Q: What does PBE0-D3(BJ)//ωB97X-D3(BJ) give for the gas-phase dissociative ionization e⁻ + WCp → W + Cp⁺ + 2 e⁻ (remark: not checked against measurements; a ground state's spin is unsure; a structure keeps a stray imaginary mode)?
A: The thermochemical threshold energy at 0 K is 11.56 eV.

Q: What does r2SCAN-D4//ωB97X-D3(BJ) give for WOCl3(C2H4)⁻ formation by electron attachment to gas-phase WOCl4(C2H4) with loss of a neutral chlorine atom (remark: not checked against measurements)?
A: The thermochemical threshold energy at 0 K is -0.40 eV.

Q: What does PBE0-D3(BJ)//ωB97X-D3(BJ) give for the gas-phase dissociative electron attachment e⁻ + Ga(CH2SiMe3)Cl2 → GaCl2 + CH2SiMe3⁻ (remark: not checked against measurements)?
A: The thermochemical threshold energy at 0 K is 2.48 eV.

Task: estimate the B2GP-PLYP-D3(BJ)//ωB97X-D3(BJ) result for the gas-phase ion-pair formation e⁻ + SnMe(CF3) → Sn(CF3)⁺ + CH3⁻ + e⁻ (remark: not checked against measurements).
Answer: thermochemical threshold energy at 0 K 10.11 eV

Task: estimate the r2SCAN-D4//ωB97X-D3(BJ) result for the gas-phase dissociative electron attachment e⁻ + SbH → Sb⁻ + H (remark: not checked against measurements).
Answer: thermochemical threshold energy at 0 K 1.45 eV

Q: What does CCSD(T)//ωB97X-D3(BJ) give for dissociative electron attachment to gas-phase SnCl(NH2) yielding Cl⁻ and Sn(NH2) (remark: not checked against measurements)?
A: The thermochemical threshold energy at 0 K is 0.55 eV.

Task: estimate the B2GP-PLYP-D3(BJ)//ωB97X-D3(BJ) result for the gas-phase dissociative ionization e⁻ + InH2(OiPr) → InH2 + OiPr⁺ (rearranged) + 2 e⁻ (remark: not checked against measurements).
Answer: thermochemical threshold energy at 0 K 9.07 eV

Task: estimate the B2GP-PLYP-D3(BJ)//ωB97X-D3(BJ) result for the gas-phase dissociative ionization e⁻ + MoCl(OEt) → MoCl⁺ + OEt + 2 e⁻ (remark: not checked against measurements; a structure keeps a stray imaginary mode).
Answer: thermochemical threshold energy at 0 K 11.73 eV

Q: What does B2GP-PLYP-D3(BJ)//ωB97X-D3(BJ) give for ZrBr2⁺ formation from gas-phase ZrBr3 (e⁻ + ZrBr3 → ZrBr2⁺ + Br + 2e⁻) (remark: not checked against measurements)?
A: The thermochemical threshold energy at 0 K is 11.75 eV.

Task: estimate the PBE0-D3(BJ)//ωB97X-D3(BJ) result for RuO3⁺ formation from gas-phase RuO4 (e⁻ + RuO4 → RuO3⁺ + O + 2e⁻) (remark: not checked against measurements; the double hybrid and the other functionals disagree).
Answer: thermochemical threshold energy at 0 K 14.63 eV

Task: estimate the PBE0-D3(BJ)//ωB97X-D3(BJ) result for the gas-phase dissociative ionization e⁻ + CF2ClI → CFClI + F⁺ + 2 e⁻.
Answer: thermochemical threshold energy at 0 K 22.08 eV

Q: What does PBE0-D3(BJ)//ωB97X-D3(BJ) give for dissociative electron attachment to gas-phase HCNH yielding H⁻ and HNC (parent molecule: iminomethyl radical) (remark: not checked against measurements)?
A: The thermochemical threshold energy at 0 K is 0.97 eV.

Task: estimate the B2GP-PLYP-D3(BJ)//ωB97X-D3(BJ) result for the gas-phase dissociative electron attachment e⁻ + SnMeCl3 → SnMeCl2 + Cl⁻ (remark: not checked against measurements).
Answer: thermochemical threshold energy at 0 K 0.22 eV

Task: estimate the PBE0-D3(BJ)//ωB97X-D3(BJ) result for the gas-phase dissociative ionization e⁻ + Zr(NH2)(NMe2) → Zr(NH2)⁺ + NMe2 + 2 e⁻ (remark: not checked against measurements; a ground state's spin is unsure).
Answer: thermochemical threshold energy at 0 K 9.72 eV

Q: What does PBE0-D3(BJ)//ωB97X-D3(BJ) give for the gas-phase ion-pair formation e⁻ + BMe2(O2CH) → BMe(O2CH)⁺ + CH3⁻ + e⁻ (remark: not checked against measurements)?
A: The thermochemical threshold energy at 0 K is 10.60 eV.

Q: What does PBE0-D3(BJ)//ωB97X-D3(BJ) give for the gas-phase dissociative ionization e⁻ + WOCl4(OH2) → WOCl4⁺ + H2O + 2 e⁻ (remark: not checked against measurements)?
A: The thermochemical threshold energy at 0 K is 10.81 eV.

Task: estimate the r2SCAN-D4//ωB97X-D3(BJ) result for the gas-phase ion-pair dissociation e⁻ + SnH2(CF3) → SnH(CF3)⁺ + H⁻ + e⁻ (remark: not checked against measurements).
Answer: thermochemical threshold energy at 0 K 10.11 eV

Task: estimate the CCSD(T)//ωB97X-D3(BJ) result for the gas-phase DEA channel AsO(OH)2 + e⁻ → AsO(OH)⁻ + OH (remark: not checked against measurements).
Answer: thermochemical threshold energy at 0 K 0.64 eV

Task: estimate the PBE0-D3(BJ)//ωB97X-D3(BJ) result for the gas-phase dissociative electron attachment e⁻ + AlCl2(dmae) → AlCl(dmae)⁻ + Cl (dmae: 2-dimethylaminoethoxo) (remark: not checked against measurements).
Answer: thermochemical threshold energy at 0 K 4.33 eV

Q: What does ωB97M-V//ωB97X-D3(BJ) give for the gas-phase dissociative ionization e⁻ + InF3(thf) → InF3 + THF⁺ + 2 e⁻ (thf: tetrahydrofuran) (remark: not checked against measurements)?
A: The thermochemical threshold energy at 0 K is 10.56 eV.

Q: What does B2GP-PLYP-D3(BJ)//ωB97X-D3(BJ) give for the gas-phase ion-pair dissociation e⁻ + TaFCl4 → TaCl4⁺ + F⁻ + e⁻ (remark: not checked against measurements)?
A: The thermochemical threshold energy at 0 K is 9.07 eV.

Q: What does PBE0-D3(BJ)//ωB97X-D3(BJ) give for the gas-phase dissociative electron attachment e⁻ + Rh(EtCp)(CO)2 → Rh(EtCp)(CO)⁻ + CO (remark: not checked against measurements)?
A: The thermochemical threshold energy at 0 K is 0.96 eV.

Task: estimate the r2SCAN-D4//ωB97X-D3(BJ) result for the gas-phase ion-pair formation e⁻ + AlH3(PMe3) → AlH3⁻ + PMe3⁺ + e⁻ (remark: not checked against measurements).
Answer: thermochemical threshold energy at 0 K 8.19 eV

Q: What does r2SCAN-D4//ωB97X-D3(BJ) give for dissociative electron attachment to gas-phase GeH2(OH) yielding H⁻ and GeH(OH) (remark: not checked against measurements)?
A: The thermochemical threshold energy at 0 K is 1.25 eV.